First-principles data

Pb2YPaS6 (R3)
functional: r²SCAN+rVV10 shifted to the HSE06 gap
refractive index in the long-wavelength limit: 2.63
high-frequency relative permittivity: 6.90
real refractive index (589 nm): 2.83
long-wavelength Δn: 0.083
double refraction for 589 nm light: 0.099
V-number: 9.3